First-principles data

Ga6Ge2SiS3 (I-42d)
functional: r2SCAN meta-GGA
D_calc: 4.35 g cm⁻³
ΔE vs. competing phases: 25 meV atom⁻¹
energy of cohesion: 3.56 eV per atom

Ni₂Ca₃ (I4/mmm)
functional: r2SCAN meta-GGA
largest atomic magnetic moment: 0.67 μB
μ0M: 0.00 T
absolute DOS spin polarization at EF: 0.0 %
energy gain of the FM state over the most stable alternative spin configuration: -9 meV per magnetic atom

V₂O₅ (C2/m)
functional: r2SCAN+rVV10
heat of formation: -2.45 eV per atom
measured: V2O5 (orthorhombic, Pmmn): formation enthalpy -1551 kJ/mol (298 K)

IrOF₄ (I4/m)
functional: r2SCAN+D4
calculated smallest direct gap: 0.78 eV

PdBaC₃ (P6/mmm)
functional: GGA-PBEsol
D_calc: 5.84 g cm⁻³
electronic DOS g(EF): 0.38 per eV per atom

Ir4Zn3Ge (Im-3m)
functional: r2SCAN meta-GGA
calculated band gap: 0.00 eV

SnPbI₄ (C2/m)
functional: rev-vdW-DF2
calculated band gap: 1.83 eV

ThRhSb (F-43m)
functional: r2SCAN meta-GGA
remark: without LO-TO splitting
highest phonon wavenumber at q = 0 (without LO–TO splitting): 149 cm^-1

C14 Al₂Ca
functional: r2SCAN, for the best-conducting or the mean polarisation
energy ħω_pl of the lowest plasma resonance (highest-conductivity or mean polarisation): 13.19 eV

Re₇Sr₄O₂₈Cl (P1)
functional: HSE06 hybrid DFT
calculated band gap: 3.58 eV

CuLaOI₂ (P4/nmm)
functional: r2SCAN+D4
net magnetization: 0.00 Bohr magnetons per atom

CsBrCl₄ (I4/mcm)
functional: r2SCAN+rVV10 with independent particles and HSE06's gap, at long wavelengths
long-wavelength birefringence in the independent-particle approximation: 0.270
static refractive index in the independent-particle approximation: 1.96